Relaxed structures from a DFT study of these cases:
- an O vacancy with added N near the interface of orthorhombic HfO2(100) on amorphous SiO2
- an O vacancy near the interface of orthorhombic HfO2(100) on amorphous SiO2

They can include metastable forms and reference structures, such as a clean host or a free molecule. Learned potentials proposed many of the starting structures, and made any amorphous part.

A periodic cell (Hf50NO173Si37, charge +3), relaxed in r2SCAN:
261
Lattice="11.2608 0 0 0.0512 11.2991 0 0 0 25.829" pbc="T T T"
O 11.147 10.23 0.016
O 6.691 1.071 0.133
O 2.846 6.007 0.171
O 4.917 7.638 0.208
O 9.25 1.902 0.319
O 0.303 6.745 0.33
O 7.214 8.831 0.269
O 4.819 4.111 0.448
O 2.431 10.904 0.378
Hf 2.406 1.829 0.911
Hf 9.058 4.104 0.937
Hf 1.063 4.927 0.887
Hf 3.522 9.261 1.03
Hf 11.229 8.574 1.157
Hf 6.784 10.679 1.232
Hf 4.6 5.867 1.259
Hf 10.421 0.6 1.415
Hf 5.874 2.77 1.351
Hf 8.179 7.371 1.389
O 4.212 1.57 1.791
O 10.851 3.684 1.842
O 8.74 10.683 1.754
O 6.533 6.161 1.876
O 1.828 8.413 1.889
O 7.667 3.312 2.427
O 2.017 3.389 2.426
O 5.316 10.057 2.412
O 0.936 1.084 2.456
O 9.88 7.895 2.541
O 8.847 5.576 2.578
O 4.139 7.887 2.639
O 6.469 1.007 2.72
O 3.251 5.568 2.683
O 10.991 10.178 2.671
O 0.722 6.095 2.964
O 7.465 8.596 3.016
O 9.763 1.598 3.13
O 5.291 3.933 3.074
O 3.005 10.666 3.065
Hf 4.586 0.504 3.583
Hf 0.26 2.827 3.581
Hf 7.012 5.079 3.621
Hf 2.395 7.288 3.576
Hf 9.217 9.653 3.677
Hf 5.609 8.552 3.944
Hf 7.916 1.798 3.994
Hf 3.408 4.038 3.991
Hf 10.257 6.268 3.982
Hf 1.247 10.826 3.967
O 3.458 1.932 4.488
O 10.291 4.199 4.53
O 5.78 6.484 4.492
O 1.234 8.731 4.52
O 8.04 11.037 4.54
O 0.497 1.278 5.048
O 9.513 8.063 5.034
O 5.02 10.311 5.048
O 7.266 3.54 5.064
O 2.717 5.796 5.121
O 1.65 3.527 5.221
O 8.411 5.792 5.197
O 6.12 1.288 5.301
O 3.902 8.047 5.264
O 10.641 10.332 5.257
O 4.623 4.23 5.742
O 6.888 8.784 5.709
O 9.11 1.997 5.79
O 0.134 6.487 5.751
O 2.409 11.017 5.776
Hf 9.068 4.056 6.244
Hf 4.531 6.305 6.239
Hf 0.047 8.582 6.225
Hf 6.8 10.847 6.238
Hf 2.279 1.78 6.252
Hf 8.062 7.376 6.535
Hf 10.33 0.615 6.585
Hf 5.827 2.86 6.619
Hf 1.347 5.099 6.62
Hf 3.616 9.622 6.6
O 6.371 6.186 7.117
O 4.092 1.706 7.218
O 10.879 3.935 7.205
O 1.87 8.519 7.177
O 8.617 10.789 7.17
O 0.825 1.116 7.648
O 9.819 7.92 7.617
O 7.594 3.418 7.706
O 3.123 5.63 7.699
O 5.377 10.204 7.71
O 8.739 5.639 7.811
O 10.986 10.144 7.814
O 6.494 1.141 7.932
O 1.98 3.361 7.918
O 4.23 7.937 7.878
O 7.452 8.505 8.341
O 5.227 3.921 8.437
O 0.746 6.226 8.366
O 3.055 10.735 8.443
O 9.739 1.716 8.492
Hf 9.133 9.681 8.794
Hf 4.7 0.644 8.912
Hf 0.192 2.862 8.92
Hf 6.897 5.186 8.856
Hf 2.449 7.391 8.852
Hf 10.149 6.351 9.125
Hf 1.199 10.749 9.13
Hf 7.873 1.928 9.271
Hf 3.396 4.032 9.306
Hf 5.642 8.674 9.259
O 5.671 6.607 9.696
O 1.19 8.713 9.756
O 10.307 4.318 9.873
O 3.474 1.914 9.982
O 8.181 11.201 9.951
O 0.561 1.167 10.203
O 9.527 8.084 10.169
O 2.695 5.807 10.251
O 8.36 5.901 10.349
O 10.577 10.325 10.31
O 7.285 3.683 10.38
O 5.025 10.447 10.415
O 6.111 1.465 10.527
O 1.595 3.492 10.618
O 3.802 8.194 10.599
O 6.938 8.956 10.93
O 4.612 4.301 11.042
O 0.037 6.595 11.089
O 9.03 2.143 11.246
O 2.193 10.753 11.211
Hf 4.436 6.384 11.408
Hf 11.176 8.668 11.366
Hf 2.225 1.53 11.529
Hf 9.001 4.249 11.502
Hf 6.771 11.002 11.53
Hf 10.154 0.534 11.575
Hf 8.085 7.471 11.712
Hf 1.209 5.209 11.824
Hf 5.93 3.066 12.029
O 6.333 6.298 12.162
Hf 3.744 9.68 12.198
O 10.833 3.954 12.511
N 1.741 8.633 12.617
O 0.358 1.472 12.669
O 9.624 8.33 12.744
O 8.531 10.846 12.655
O 3.662 0.785 12.824
O 2.93 5.94 12.787
O 8.779 5.812 12.931
O 10.868 10.345 12.931
O 6.252 1.288 13.032
O 4.635 7.766 13.11
O 5.49 10.349 13.113
O 1.952 3.239 13.236
O 7.468 3.82 13.177
Si 0.322 2.883 13.448
O 4.553 3.304 13.51
O 7.28 8.234 13.506
Si 9.429 9.762 13.522
Si 6.09 7.201 13.575
O 1.194 8.584 13.732
Si 5.003 0.514 13.767
O 0.812 5.802 13.829
Si 7.834 5.154 14.12
Si 2.306 6.029 14.348
O 3.277 9.868 14.257
Si 3.219 3.407 14.369
O 6.485 5.989 14.611
O 11.029 2.734 14.896
O 2.979 4.8 15.128
Si 2.386 8.901 15.108
O 9.113 9.693 15.074
O 2.712 7.333 15.218
O 4.944 0.738 15.368
O 2.9 2.221 15.412
O 8.745 4.965 15.42
O 0.381 0.327 15.914
Si 11.024 1.786 16.213
O 9.544 7.368 16.244
Si 4.171 1.82 16.35
O 1.619 9.397 16.396
O 5.004 3.22 16.48
Si 9.153 8.921 16.525
O 9.471 1.576 16.588
Si 9.434 5.796 16.651
O 10.823 5.042 17.013
Si 0.533 10.442 17.029
O 7.459 3.146 17.196
O 0.558 2.624 17.333
O 7.747 9.07 17.347
O 10.398 9.655 17.271
Si 6.013 3.659 17.683
O 3.745 1.353 17.834
Si 8.628 2.236 17.808
O 8.619 5.682 18.016
Si 11.054 3.84 18.102
O 6.087 5.23 18.081
O 1.024 11.123 18.402
O 9.664 3.175 18.637
O 7.948 1.059 18.661
Si 7.065 8.912 18.857
O 5.559 2.809 18.973
Si 7.337 5.847 18.96
O 5.448 9.054 19.136
Si 4.296 1.863 19.308
O 0.688 4.326 19.318
O 7.314 7.401 19.328
O 1.288 6.896 19.668
O 10.04 0.048 19.793
O 7.819 9.98 19.8
Si 8.45 0.137 19.89
Si 0.355 10.901 19.878
O 4.799 0.572 20.107
O 0.459 9.323 20.101
O 3.301 2.658 20.328
O 7.481 5.036 20.342
Si 1.178 5.432 20.356
O 3.048 8.777 20.357
Si 1.531 8.229 20.563
Si 4.662 8.785 20.562
O 2.644 5.095 20.91
O 1.012 0.43 21.056
O 5.099 4.336 21.151
O 8.084 0.867 21.261
O 5.124 7.417 21.303
Si 3.587 3.894 21.382
Si 6.604 4.605 21.631
O 0.179 5.507 21.633
Si 4.729 0.182 21.684
O 5.077 9.905 21.66
O 1.113 7.907 22.101
O 7.26 3.254 22.206
O 3.289 0.453 22.308
Si 7.291 1.661 22.389
Si 1.71 0.653 22.486
O 5.802 1.047 22.524
O 6.5 5.766 22.764
Si 0.446 6.595 22.805
Si 5.441 6.995 22.838
O 3.406 3.649 22.985
O 1.405 2.125 23.096
O 4.075 6.649 23.631
O 1.254 10.885 23.618
O 10.342 6.755 23.652
O 6.147 8.196 23.705
O 8.121 1.416 23.765
O 1.584 6.156 23.859
Si 2.526 2.831 24.07
Si 2.802 6.917 24.622
O 3.316 1.723 24.932
O 2.622 8.449 25.132
Si 7.894 1.917 25.249
Si 10.117 6.422 25.23
Si 5.854 8.664 25.2
Si 1.138 11.065 25.201
O 1.872 3.56 25.438
O 10.608 4.759 25.48
O 7.391 3.413 25.624
O 5.178 10.088 25.603
O 0.581 1.23 25.749
O 8.576 5.877 25.8
O 9.618 7.973 25.824

A periodic cell (Hf50NO173Si37, charge +1), relaxed in r2SCAN:
261
Lattice="11.2608 0 0 0.0512 11.2991 0 0 0 25.829" pbc="T T T"
O 9.63 7.967 0.006
O 11.159 10.214 0.01
O 6.703 1.061 0.134
O 2.856 5.993 0.191
O 4.924 7.626 0.226
O 9.262 1.897 0.313
O 0.315 6.74 0.341
O 7.224 8.825 0.272
O 4.838 4.114 0.439
O 2.436 10.896 0.37
Hf 2.405 1.822 0.922
Hf 1.072 4.921 0.918
Hf 9.063 4.101 0.953
Hf 3.534 9.273 1.07
Hf 11.244 8.571 1.173
Hf 6.8 10.674 1.246
Hf 4.614 5.855 1.29
Hf 10.428 0.597 1.424
Hf 5.878 2.77 1.358
Hf 8.191 7.37 1.407
O 8.754 10.683 1.748
O 4.221 1.566 1.775
O 10.857 3.672 1.843
O 6.55 6.164 1.881
O 1.84 8.405 1.893
O 0.948 1.08 2.448
O 7.675 3.305 2.427
O 2.021 3.388 2.416
O 5.319 10.043 2.403
O 8.858 5.574 2.581
O 4.146 7.878 2.649
O 9.894 7.89 2.552
O 6.471 1 2.724
O 3.249 5.561 2.695
O 10.999 10.178 2.673
O 0.73 6.085 2.964
O 7.478 8.609 3.009
O 3.012 10.658 3.037
O 9.771 1.594 3.124
O 5.297 3.95 3.055
Hf 4.593 0.497 3.594
Hf 0.268 2.825 3.599
Hf 7.029 5.08 3.642
Hf 2.409 7.284 3.605
Hf 9.238 9.648 3.702
Hf 7.926 1.792 4.013
Hf 3.419 4.039 4.014
Hf 10.271 6.264 4.006
Hf 5.625 8.547 3.959
Hf 1.258 10.824 3.978
O 3.47 1.936 4.464
O 10.297 4.198 4.522
O 5.793 6.482 4.486
O 1.239 8.732 4.514
O 8.062 11.034 4.537
O 0.505 1.276 5.037
O 9.525 8.065 5.045
O 5.035 10.306 5.03
O 7.273 3.539 5.06
O 2.728 5.794 5.131
O 1.663 3.526 5.215
O 8.428 5.793 5.202
O 6.149 1.278 5.308
O 3.913 8.04 5.252
O 10.665 10.331 5.272
O 4.644 4.229 5.732
O 0.153 6.491 5.75
O 6.906 8.778 5.7
O 2.432 11.023 5.743
O 9.122 1.996 5.779
Hf 2.281 1.78 6.267
Hf 9.075 4.058 6.271
Hf 4.546 6.31 6.262
Hf 0.06 8.588 6.257
Hf 6.827 10.838 6.267
Hf 10.325 0.613 6.623
Hf 5.838 2.853 6.638
Hf 1.36 5.1 6.646
Hf 8.085 7.384 6.573
Hf 3.625 9.627 6.604
O 6.392 6.19 7.112
O 4.11 1.696 7.176
O 10.896 3.932 7.176
O 1.887 8.51 7.159
O 8.635 10.772 7.186
O 0.835 1.12 7.635
O 9.855 7.918 7.63
O 7.611 3.409 7.705
O 3.143 5.627 7.701
O 5.386 10.194 7.669
O 8.752 5.646 7.815
O 4.25 7.927 7.846
O 6.502 1.137 7.948
O 1.993 3.365 7.904
O 10.988 10.159 7.858
O 7.49 8.513 8.336
O 5.241 3.918 8.418
O 0.766 6.213 8.378
O 3.053 10.735 8.396
O 9.736 1.72 8.464
Hf 4.7 0.637 8.915
Hf 0.199 2.867 8.929
Hf 6.92 5.176 8.876
Hf 2.47 7.406 8.871
Hf 9.187 9.679 8.882
Hf 10.167 6.375 9.165
Hf 5.665 8.656 9.247
Hf 1.215 10.751 9.193
Hf 7.891 1.917 9.315
Hf 3.414 4.041 9.317
O 5.69 6.579 9.684
O 1.21 8.712 9.742
O 10.268 4.29 9.82
O 3.48 1.95 9.912
O 8.214 11.202 9.975
O 0.526 1.202 10.186
O 9.553 8.098 10.189
O 2.72 5.825 10.266
O 5.062 10.422 10.31
O 7.294 3.679 10.389
O 8.368 5.907 10.352
O 10.661 10.289 10.437
O 3.846 8.162 10.512
O 6.108 1.452 10.55
O 1.607 3.538 10.598
O 6.944 8.937 10.917
O 4.639 4.271 11.031
O 11.193 6.525 11.095
O 2.278 10.876 11.104
O 9.047 2.155 11.248
Hf 4.448 6.377 11.432
Hf 2.234 1.597 11.501
Hf 9.037 4.256 11.496
Hf 6.707 10.968 11.544
Hf 10.161 0.519 11.634
Hf 0.086 8.582 11.561
Hf 8.137 7.495 11.717
Hf 1.281 5.289 11.859
Hf 5.933 3.064 12.08
Hf 3.541 9.568 12.143
O 6.368 6.293 12.153
N 1.92 8.177 12.347
O 10.868 3.992 12.481
O 0.4 1.53 12.642
O 8.455 10.852 12.647
O 3.63 1.038 12.846
O 9.62 8.419 12.763
O 3.119 5.696 12.852
O 8.811 5.835 12.941
O 5.305 10.374 13.043
O 6.228 1.266 13.063
O 4.653 7.741 13.099
O 10.784 10.535 13.136
O 1.989 3.287 13.241
O 7.508 3.825 13.187
Si 0.366 2.936 13.427
O 7.273 8.263 13.49
O 0.968 8.403 13.532
O 4.636 3.396 13.599
Si 6.107 7.203 13.554
Si 9.372 9.826 13.557
Si 4.912 0.536 13.734
O 0.908 5.749 13.817
Si 7.859 5.17 14.111
O 2.957 9.921 14.056
Si 2.4 6.043 14.333
Si 3.248 3.477 14.382
O 6.522 6.011 14.612
Si 2.021 8.848 14.768
O 11.042 2.788 14.871
O 2.71 7.412 15.107
O 8.97 9.721 15.095
O 2.99 4.83 15.222
O 4.87 0.704 15.355
O 2.89 2.274 15.414
O 8.762 4.978 15.427
O 0.333 0.377 15.914
O 1.322 9.318 16.142
Si 11.012 1.843 16.183
Si 4.139 1.812 16.334
O 9.501 7.403 16.269
O 5.012 3.188 16.499
Si 9.063 8.95 16.525
O 9.453 1.663 16.563
Si 9.411 5.828 16.657
Si 0.441 10.414 16.936
O 10.803 5.095 17.061
O 7.454 3.189 17.241
O 0.542 2.661 17.327
O 10.261 9.738 17.291
O 7.654 9.056 17.356
Si 5.989 3.656 17.704
O 3.72 1.354 17.833
Si 8.631 2.272 17.814
O 8.57 5.706 18.012
Si 11.048 3.868 18.111
O 6.037 5.229 18.116
O 1.024 11.006 18.336
O 7.971 1.07 18.653
O 9.664 3.199 18.663
Si 7.03 8.915 18.876
O 5.547 2.795 18.994
Si 7.301 5.855 18.967
O 5.421 9.067 19.178
Si 4.276 1.85 19.301
O 0.693 4.325 19.333
O 7.275 7.405 19.364
O 1.291 6.893 19.691
O 10.062 0.061 19.787
O 7.821 9.988 19.792
Si 0.37 10.87 19.827
Si 8.47 0.14 19.875
O 4.773 0.555 20.104
O 0.425 9.301 20.126
O 3.291 2.648 20.334
O 7.47 5.037 20.344
Si 1.189 5.426 20.371
O 3.028 8.79 20.399
Si 1.515 8.226 20.587
Si 4.642 8.789 20.598
O 2.662 5.093 20.908
O 1.057 0.397 21.005
O 5.102 4.307 21.179
O 8.1 0.865 21.253
O 5.101 7.417 21.331
Si 3.583 3.878 21.39
Si 6.607 4.598 21.637
Si 4.725 0.187 21.686
O 0.2 5.492 21.656
O 5.071 9.91 21.691
O 1.103 7.901 22.123
O 7.285 3.254 22.204
O 3.292 0.466 22.32
Si 7.307 1.658 22.382
Si 1.705 0.642 22.462
O 5.811 1.059 22.503
O 6.504 5.763 22.765
Si 0.456 6.582 22.83
Si 5.439 6.985 22.86
O 3.381 3.637 22.988
O 1.385 2.114 23.072
O 1.248 10.882 23.603
O 4.083 6.622 23.655
O 10.347 6.741 23.666
O 6.147 8.186 23.721
O 8.123 1.408 23.764
O 1.599 6.151 23.875
Si 2.497 2.816 24.071
Si 2.814 6.91 24.652
O 3.292 1.706 24.92
O 2.637 8.444 25.142
Si 5.855 8.655 25.22
Si 1.144 11.057 25.195
Si 7.903 1.911 25.254
Si 10.127 6.415 25.251
O 1.861 3.553 25.438
O 10.616 4.757 25.493
O 7.401 3.407 25.62
O 5.184 10.081 25.608
O 0.582 1.22 25.739
O 8.583 5.873 25.808

A periodic cell (Hf50NO173Si37, charge +4, net moment 1 μB), relaxed in r2SCAN:
261
Lattice="11.2608 0 0 0.0512 11.2991 0 0 0 25.829" pbc="T T T"
O 11.13 10.249 0.032
O 6.685 1.093 0.112
O 2.828 6.028 0.142
O 4.902 7.673 0.197
O 9.249 1.891 0.263
O 0.294 6.747 0.312
O 7.212 8.842 0.275
O 4.832 4.132 0.421
O 2.426 10.923 0.371
Hf 2.418 1.84 0.893
Hf 9.064 4.098 0.894
Hf 1.064 4.933 0.852
Hf 3.529 9.293 1.02
Hf 11.245 8.577 1.137
Hf 4.602 5.892 1.21
Hf 6.798 10.703 1.2
Hf 5.887 2.786 1.313
Hf 10.423 0.616 1.393
Hf 8.191 7.384 1.38
O 8.748 10.692 1.747
O 4.232 1.588 1.768
O 10.858 3.689 1.812
O 6.529 6.186 1.862
O 1.84 8.429 1.888
O 0.951 1.1 2.434
O 7.683 3.329 2.391
O 2.034 3.414 2.406
O 5.351 10.073 2.395
O 9.904 7.905 2.531
O 8.857 5.593 2.571
O 4.159 7.917 2.634
O 6.491 1.025 2.698
O 3.288 5.592 2.663
O 11.009 10.191 2.659
O 0.747 6.107 2.953
O 7.498 8.594 3.026
O 3.034 10.682 3.025
O 9.777 1.622 3.102
O 5.319 3.937 3.059
Hf 4.611 0.523 3.549
Hf 0.285 2.848 3.544
Hf 7.028 5.1 3.587
Hf 2.419 7.304 3.556
Hf 9.243 9.665 3.652
Hf 5.637 8.569 3.919
Hf 1.274 10.844 3.929
Hf 7.937 1.823 3.953
Hf 3.439 4.061 3.96
Hf 10.281 6.284 3.957
O 3.485 1.958 4.452
O 10.319 4.222 4.503
O 5.821 6.505 4.491
O 1.282 8.753 4.521
O 8.088 11.064 4.523
O 0.526 1.297 5.003
O 7.302 3.57 5.038
O 9.554 8.084 5.032
O 5.068 10.33 5.016
O 2.759 5.819 5.107
O 1.676 3.559 5.196
O 8.446 5.817 5.208
O 10.677 10.346 5.237
O 6.158 1.313 5.282
O 3.938 8.066 5.251
O 9.138 2.029 5.748
O 4.669 4.258 5.721
O 0.174 6.517 5.736
O 6.933 8.8 5.718
O 2.464 11.046 5.726
Hf 2.302 1.805 6.193
Hf 9.113 4.08 6.211
Hf 4.591 6.327 6.21
Hf 0.08 8.607 6.199
Hf 6.863 10.866 6.205
Hf 10.337 0.635 6.535
Hf 8.123 7.405 6.532
Hf 5.898 2.9 6.569
Hf 1.383 5.133 6.588
Hf 3.673 9.659 6.553
O 6.424 6.228 7.142
O 4.13 1.785 7.174
O 10.913 3.989 7.165
O 1.908 8.579 7.19
O 8.655 10.795 7.175
O 0.838 1.142 7.566
O 9.878 7.951 7.628
O 7.661 3.454 7.696
O 3.162 5.655 7.679
O 5.436 10.225 7.657
O 4.306 7.946 7.843
O 11.017 10.163 7.808
O 6.543 1.189 7.911
O 2 3.378 7.879
O 8.814 5.684 7.852
O 9.764 1.76 8.408
O 5.308 3.962 8.399
O 0.786 6.297 8.377
O 7.554 8.51 8.387
O 3.107 10.799 8.367
Hf 4.75 0.705 8.811
Hf 7.013 5.195 8.84
Hf 2.483 7.451 8.799
Hf 9.22 9.711 8.828
Hf 0.181 2.906 8.861
Hf 1.225 10.85 9.05
Hf 3.474 4.021 9.178
Hf 10.191 6.453 9.166
Hf 5.734 8.677 9.188
Hf 7.936 1.94 9.276
O 5.796 6.585 9.762
O 3.575 1.976 9.931
O 10.436 4.444 9.894
O 1.342 8.771 9.874
O 8.224 11.207 9.946
O 0.646 1.281 10.073
O 2.752 5.813 10.209
O 9.65 8.155 10.24
O 5.125 10.486 10.249
O 7.346 3.721 10.391
O 8.393 5.987 10.438
O 10.687 10.399 10.354
O 1.663 3.545 10.538
O 3.989 8.194 10.453
O 6.219 1.484 10.588
O 4.662 4.286 10.99
O 2.226 10.952 10.96
O 9.239 2.249 11.078
O 6.92 8.936 11.054
O 0.222 6.673 11.244
Hf 4.493 6.287 11.269
Hf 2.205 1.646 11.409
Hf 11.271 8.737 11.446
Hf 9.089 4.287 11.464
Hf 3.757 9.921 11.641
Hf 6.87 10.996 11.62
Hf 10.051 0.505 11.677
Hf 1.374 5.177 11.695
Hf 7.997 7.48 11.953
Hf 6.006 3.027 12.055
O 6.066 6.27 12.472
O 0.374 1.563 12.577
O 10.963 4.157 12.6
O 8.511 11.191 12.607
O 3.5 0.727 12.788
O 9.626 8.281 12.789
O 3.022 8.372 12.763
O 2.891 5.949 12.876
O 8.76 5.736 12.976
N 1.884 8.976 13.022
O 5.25 10.261 13.027
O 10.889 10.288 12.992
O 6.094 1.225 13.07
O 1.983 3.389 13.22
O 7.685 3.604 13.177
Si 0.377 2.93 13.421
O 4.569 3.332 13.459
Si 4.829 0.434 13.729
O 7.169 7.976 13.784
Si 10.052 9.292 14.011
Si 6.139 6.803 14.061
Si 8.085 4.869 14.206
O 2.037 9.664 14.209
Si 3.263 3.482 14.361
Si 3.207 6.334 14.489
O 4.641 7.066 14.571
O 6.74 5.521 14.836
O 11.165 8.422 14.817
O 11.096 2.709 14.852
O 8.93 9.64 15.092
O 3.15 4.875 15.155
O 4.684 0.574 15.33
O 2.137 7.238 15.255
O 2.851 2.295 15.367
O 9.115 4.826 15.427
Si 1.383 8.645 15.385
O 0.323 0.279 15.963
Si 11.049 1.793 16.192
Si 4.049 1.74 16.335
O 9.308 7.339 16.427
O 9.483 1.644 16.504
O 5.023 3.041 16.456
Si 8.929 8.926 16.587
Si 9.442 5.754 16.762
O 1.423 9.377 16.798
O 10.871 5.157 17.239
Si 0.283 10.495 17.199
O 0.588 2.684 17.266
O 7.448 3.012 17.268
O 7.488 9.114 17.31
O 10.124 9.722 17.358
Si 5.982 3.491 17.705
O 3.582 1.318 17.822
Si 8.687 2.155 17.816
O 8.491 5.456 17.995
O 5.98 5.061 18.112
Si 11.092 3.816 18.16
O 0.501 0.1 18.498
O 8.179 0.856 18.601
O 9.713 3.095 18.654
Si 6.888 8.854 18.827
Si 7.232 5.742 18.94
O 5.509 2.618 18.969
O 5.294 8.987 19.145
O 7.198 7.32 19.165
Si 4.173 1.779 19.308
O 0.733 4.196 19.41
O 1.234 6.826 19.658
O 7.64 9.886 19.808
O 0.571 9.329 19.878
Si 0.203 10.879 20.004
Si 8.395 11.297 19.957
O 4.607 0.469 20.111
O 3.242 2.646 20.327
O 9.919 11.025 20.319
O 7.438 5.043 20.374
Si 1.167 5.379 20.388
Si 1.474 8.182 20.517
O 3.01 8.665 20.471
Si 4.611 8.736 20.614
O 2.646 5.11 20.943
O 0.958 0.416 21.097
O 7.782 0.896 21.143
O 5.083 4.299 21.113
O 5.167 7.385 21.317
Si 3.57 3.88 21.371
Si 4.637 0.137 21.705
Si 6.561 4.592 21.654
O 0.16 5.468 21.656
O 5.041 9.87 21.698
O 0.902 7.956 22.023
O 7.201 3.251 22.258
O 3.214 0.382 22.365
Si 7.156 1.655 22.38
Si 1.651 0.639 22.518
O 5.658 1.073 22.541
O 6.447 5.722 22.815
Si 0.37 6.618 22.776
Si 5.44 6.987 22.86
O 3.407 3.638 22.976
O 1.384 2.123 23.114
O 4.052 6.699 23.636
O 10.275 6.749 23.637
O 1.175 10.87 23.634
O 8.051 1.359 23.715
O 6.174 8.182 23.713
O 1.548 6.254 23.817
Si 2.526 2.827 24.056
Si 2.77 6.965 24.607
O 3.323 1.729 24.926
O 2.593 8.489 25.144
Si 7.889 1.912 25.192
Si 10.101 6.428 25.216
Si 5.859 8.682 25.189
Si 1.121 11.074 25.208
O 1.878 3.57 25.421
O 10.606 4.765 25.449
O 7.404 3.415 25.575
O 5.188 10.11 25.583
O 0.581 1.248 25.745
O 8.571 5.883 25.801
O 9.617 7.983 25.818
